DFT (PBEsol) run on brookite TiO2 with 2 Zr for Ti in 8 formula units, one quasi-random cell, stress-free (remark: the same calculation in r2SCAN+rVV10 missed its lab check; these methods wrongly put other TiO2 phases below rutile; the brookite cell's phonons weren't tested) finished: energy with the rutile phase taken as zero = -52.0 meV per formula unit
DFT (PBEsol) run on brookite TiO2 with 4 Sc for Ti and 2 O vacancies in 8 formula units, most favorable arrangement found, no external stress (remark: the same calculation in r2SCAN+rVV10 missed its lab check; the rutile cell is probably only metastable; the brookite cell is probably only metastable; the brookite cell is partly reconstructed; these methods wrongly put other TiO2 phases below rutile; the brookite cell's phonons weren't tested) finished: energy with the rutile phase taken as zero = -207.8 meV per formula unit
DFT-LDA run on TiO2:Ba (α-PbO2 structure, 1 Ba_Ti and 1 V_O in the 12-f.u. cell), most favorable arrangement found, no external stress (remark: the same calculation in r2SCAN+rVV10 missed its lab check; the rutile cell is probably only metastable; the rutile cell is partly reconstructed; the rutile cell can't hold a distortion that may lower it; the α-PbO2-type cell is probably only metastable; the α-PbO2-type cell is partly reconstructed; these methods wrongly put other TiO2 phases below rutile; the α-PbO2-type cell's phonons weren't tested) finished: energy with the rutile phase taken as zero = -101.8 meV per formula unit
DFT (PBEsol) run on TiO2 (brookite, 8 f.u.) with Lu-for-Ti substitution (×2) and O vacancy (×1), most favorable arrangement found, no external stress (remark: the same calculation in r2SCAN+rVV10 missed its lab check; the brookite cell is partly reconstructed; these methods wrongly put other TiO2 phases below rutile; the brookite cell's phonons weren't tested) finished: energy with the rutile phase taken as zero = -132.6 meV per formula unit
HSE06 on r2SCAN+rVV10 geometries run on TiO2:Al (α-PbO2 structure, 2 Al_Ti and 1 V_O in the 8-f.u. cell), 1 SQS cell, stress = 0 (remark: the same calculation in r2SCAN+rVV10 missed its lab check; these methods wrongly put other TiO2 phases below rutile; the α-PbO2-type cell's phonons weren't tested) finished: energy with the rutile phase taken as zero = 25.7 meV per formula unit
DFT-LDA run on Si-substituted anatase TiO2 (3 Si on Ti sites per 8 formula units), 1 SQS cell, stress = 0 (remark: the same calculation in r2SCAN+rVV10 missed its lab check; these methods wrongly put other TiO2 phases below rutile) finished: energy with the rutile phase taken as zero = 22.9 meV per formula unit
HSE06 on r2SCAN+rVV10 geometries run on anatase-type TiO2 with 2 substitutional N and 1 vacancy, all on the O sublattice, per 16-formula-unit cell, most favorable arrangement found, no external stress (remark: the same calculation in r2SCAN+rVV10 missed its lab check; these methods wrongly put other TiO2 phases below rutile) finished: energy with the rutile phase taken as zero = -117.9 meV per formula unit
DFT-LDA run on barium-doped TiO2 anatase with interstitial hydrogen (1 Ba in place of Ti and 2 H_int in 8 formula units), most favorable arrangement found, no external stress (remark: the same calculation in r2SCAN+rVV10 missed its lab check; the rutile cell is partly reconstructed; these methods wrongly put other TiO2 phases below rutile) finished: energy with the rutile phase taken as zero = -111.8 meV per formula unit
r2SCAN+rVV10 run on Si-substituted anatase TiO2 (4 Si on Ti sites per 8 formula units), 1 SQS cell, stress = 0 (remark: this method missed its lab check; these methods wrongly put other TiO2 phases below rutile) finished: energy with the rutile phase taken as zero = 68.6 meV per formula unit
DFT (PBEsol) run on (Al, P) co-doped anatase TiO2 (1 Al_Ti + 1 P_Ti in 8 f.u.), most favorable arrangement found, no external stress (remark: the same calculation in r2SCAN+rVV10 missed its lab check; these methods wrongly put other TiO2 phases below rutile) finished: energy with the rutile phase taken as zero = -47.7 meV per formula unit
DFT-LDA run on brookite TiO2:Te (1 Te_Ti in 8 f.u.), vanishing stress tensor (remark: the same calculation in r2SCAN+rVV10 missed its lab check; these methods wrongly put other TiO2 phases below rutile; the brookite cell's phonons weren't tested) finished: energy with the rutile phase taken as zero = -22.5 meV per formula unit
HSE06 on r2SCAN+rVV10 geometries run on α-PbO2-type TiO2 with 6 Sn for Ti in 8 formula units, one quasi-random cell, stress-free (remark: the same calculation in r2SCAN+rVV10 missed its lab check; these methods wrongly put other TiO2 phases below rutile; the α-PbO2-type cell's phonons weren't tested) finished: energy with the rutile phase taken as zero = 6.4 meV per formula unit
DFT (PBEsol) run on anatase TiO2 with 1 Y for Ti and 1 V for Ti in 8 formula units, lowest arrangement found, stress-free (remark: the same calculation in r2SCAN+rVV10 missed its lab check; functionals give different forms of the rutile cell; these methods wrongly put other TiO2 phases below rutile) finished: energy with the rutile phase taken as zero = -59.6 meV per formula unit
DFT (PBEsol) run on TiO2:Gd (α-PbO2 structure, 2 Gd_Ti and 1 V_O in the 8-f.u. cell), most favorable arrangement found, no external stress (remark: the same calculation in r2SCAN+rVV10 missed its lab check; the α-PbO2-type cell is probably only metastable; the α-PbO2-type cell is partly reconstructed; these methods wrongly put other TiO2 phases below rutile; the α-PbO2-type cell's phonons weren't tested) finished: energy with the rutile phase taken as zero = -117.7 meV per formula unit
DFT (PBEsol) run on (In, Sb) co-doped anatase TiO2 (2 In_Ti + 2 Sb_Ti in 8 f.u.), most favorable arrangement found, no external stress (remark: the same calculation in r2SCAN+rVV10 missed its lab check; these methods wrongly put other TiO2 phases below rutile) finished: energy with the rutile phase taken as zero = 60.9 meV per formula unit
r2SCAN+rVV10 run on anatase-type TiO2 doped with 1 Ti-site Ta and 1 O-site N per 8 formula units, most favorable arrangement found, no external stress (remark: this method missed its lab check; these methods wrongly put other TiO2 phases below rutile) finished: energy with the rutile phase taken as zero = -11.6 meV per formula unit